First-principles data

## wet-chemical oxidation of the Ge-Ge bond in a GeH2F-GeH3 cluster representing germanium by aqueous PAA (peracetic acid), 3 more waters included explicitly, 1 mol dm⁻³ etchant, oxidation proceeds stepwise
ωB97M-V/SMD//B3LYP-D4 results
remark: this method missed its lab check; probably too high, as this functional overestimates saddles with a long O-O bond; ωB97M-V's barriers for Ge and SiGe are far above those from measured etch rates
free energy of activation ΔG_act (25 °C, max. rise from reactants or any prior minimum): 127.5 kJ/mol
log10(k_Eyring/s⁻¹) per bond at 25 °C with 1 mol/L etchant: -9.5
common logarithm of the per-bond second-order rate constant k2 in L mol⁻¹ s⁻¹ (Eyring theory, 25 °C, infinite dilution): -9.5

## the aqueous cleavage of the Si-Si bond of Si(SiH3)(OH)2-SiH3 (a cluster model of silicon) by HF with H3O⁺, 3 further explicit waters, etchant at 1 mol/L, its parts already together, associative path
r2SCAN-D4/SMD//B3LYP-D4 results
remark: this method missed its lab check
free energy of activation ΔG_act (25 °C, max. rise from reactants or any prior minimum): 91.8 kJ/mol
log10 of the Eyring rate constant per bond (s⁻¹) at 25 °C and 1 M preassociated etchant: -3.3

## Si–O bond cleavage in Si(OSiH3)(OH)F-OSiH3 (a cluster model of SiO2) by HF in aqueous solution, 3 additional explicit water molecules, 1 M etchant, associative pathway, not the lowest path found
ωB97M-V/C-PCM//B3LYP-D4 results
remark: this method missed its lab check
free energy of activation ΔG_act (25 °C, max. rise from reactants or any prior minimum): 51.8 kJ/mol

## NH3-promoted Si–N hydrolysis of the silicon nitride model cluster Si(NH2)3-NHSiH3 in water, 3 additional explicit water molecules, 1 M etchant, associative mechanism
r2SCAN-D4/SMD//B3LYP-D4 results
remark: this method missed its lab check; ωB97M-V's Si-N barriers are far below those from measured etch rates
free energy of activation ΔG_act (25 °C, max. rise from reactants or any prior minimum): 50.4 kJ/mol
log10(k_Eyring/s⁻¹) per bond at 25 °C with 1 mol/L etchant: 4.0

## B–O bond cleavage in B(OH)2-OSi(OH)3 (a borosilicate glass cluster model) by NH3 in aqueous solution, 3 additional explicit water molecules, 1 M etchant, associative mechanism
ωB97M-V/C-PCM//B3LYP-D4 results
remark: this method missed its lab check
free energy of activation ΔG_act (25 °C, max. rise from reactants or any prior minimum): 102.0 kJ/mol
log10(k_Eyring/s⁻¹) per bond at 25 °C with 1 mol/L etchant: -5.1

## the aqueous cleavage of the Si-N bond of Si(OH)2-NH in the ring Si(OH)2NH(SiH2NH)2 (a cluster model of silicon nitride) by water (helped by H3PO4), 3 further explicit waters, etchant at 1 mol/L, a second alternative to the lowest path found, associative path
ωB97M-V/C-PCM//B3LYP-D4 results
remark: this method missed its lab check; ωB97M-V's Si-N barriers are far below those from measured etch rates
free energy of activation ΔG_act (25 °C, max. rise from reactants or any prior minimum): 46.3 kJ/mol

## oxidation of the Si–Sn bond in the SiGeSn cluster model SiF3-SnH3 by HO2⁻ in water, 3 more waters included explicitly, 1 mol dm⁻³ etchant, oxidation proceeds stepwise
ωB97M-V/SMD//B3LYP-D4 results
remark: this method missed its lab check; B3LYP-D4 and ωB97M-V disagree, so the saddle may be misplaced
Gibbs free energy of activation ΔG‡ at 25 °C for the greatest climb from the reactants or any previously reached minimum (whether or not on the path): 44.4 kJ/mol
log10(k_Eyring/s⁻¹) per bond at 25 °C with 1 mol/L etchant: 5.0

## Si–O cleavage reaction Si(CH3)3–OSiH3 + 2 HF in water (cluster model of low-k OSG), adduct-free direct pathway, 1 M etchant as a preformed complex, 3 added explicit waters
ωB97M-V/C-PCM//B3LYP-D4 results
remark: this method missed its lab check
free energy of activation ΔG_act (25 °C, max. rise from reactants or any prior minimum): 100.8 kJ/mol
log10 of the Eyring rate constant per bond (s⁻¹) at 25 °C and 1 M preassociated etchant: -4.9

## Si-N bond scission by aqueous H2SO4 in Si(OH)3-NHSiH3 (a model cluster for Si3N4), 1 M pre-complexed etchant, +3 explicit H2O, associative route
PBE0-D3(BJ)/SMD//B3LYP-D4 results
remark: this method missed its lab check; ωB97M-V's Si-N barriers are far below those from measured etch rates
free energy of activation ΔG_act (25 °C, max. rise from reactants or any prior minimum): 29.0 kJ/mol
log10 of the Eyring rate constant per bond (s⁻¹) at 25 °C and 1 M preassociated etchant: 7.7

## the aqueous cleavage of the Si-N bond of Si(NH2)2F-NH2 (a cluster model of silicon nitride) by H3PO4, 3 further explicit waters, etchant at 1 mol/L, associative path
r2SCAN-D4/SMD//B3LYP-D4 results
remark: this method missed its lab check; ωB97M-V's Si-N barriers are far below those from measured etch rates
free energy of activation ΔG_act (25 °C, max. rise from reactants or any prior minimum): 43.6 kJ/mol
log10(k_Eyring/s⁻¹) per bond at 25 °C with 1 mol/L etchant: 5.1

## the aqueous cleavage of the Si-Cl bond of SiH3-Cl by F⁻, 3 further explicit waters, etchant at 1 mol/L, associative path
DLPNO-CCSD(T)/CBS//B3LYP-D4 plus ωB97M-V/SMD solvation results
remark: this method missed its lab check; rough, as its top isn't a saddle
free energy of activation ΔG_act (25 °C, max. rise from reactants or any prior minimum): 31.4 kJ/mol
log10(k_Eyring/s⁻¹) per bond at 25 °C with 1 mol/L etchant: 7.3

## the aqueous cleavage of the Si-C bond of SiF3-CH3 (a cluster model of a low-k organosilicate) by OH⁻ with N(CH3)4⁺, 3 further explicit waters, etchant at 1 mol/L, its parts already together, associative path
r2SCAN-D4/SMD//B3LYP-D4 results
remark: this method missed its lab check
free energy of activation ΔG_act (25 °C, max. rise from reactants or any prior minimum): 131.0 kJ/mol
log10 of the Eyring rate constant per bond (s⁻¹) at 25 °C and 1 M preassociated etchant: -10.2